compound & symmetry & case & functional & remark & result \\
\hline
gas-phase dissociative attachment (e + SiH(NH$_{2}$) → NH$_{2}$ + SiH⁻) & - & - & B2GP-PLYP-D3(BJ)//ωB97X-D3(BJ) & not checked against measurements & reaction threshold energy from thermochemistry at 0 K 3.32 eV \\
amorphous In-Zn oxide (In:Zn = 1:2) & - & Zn atom (bonded to 5 O; 3.81 Å from the defect) at an O vacancy (charge +2; the missing O was bonded to 3 In and 2 Zn; nearest metals Zn at 2.2 Å, In at 2.4 Å, In at 2.4 Å, Zn at 2.4 Å and In at 2.6 Å) & LAK on r2SCAN geometries & such values missed their lab check; a learned potential made the glass; the sign means little, as η is near 1 & QCC C_Q for Zn-67 -30.6 MHz \\
gaseous Ni(CO)2(N2) & - & name: dicarbonyl(dinitrogen)nickel & ωB97X-D3(BJ) & - & distance from the nickel centre to a ligand carbon atom 1.789 Å; distance from the nickel centre to a ligand nitrogen atom 1.893 Å; angle between two Ni–C bonds 120 °; C–Ni–N valence angle 120 ° \\
CoSi$_{2}$ & Fm$\bar{3}$m & Ge-for-Si substitution (Ge$_{Si}$) & LAK + defect scattering theory & not checked against measurements & residual resistivity increase per at.% of defects, dilute limit 0.155 μΩ cm per at.% \\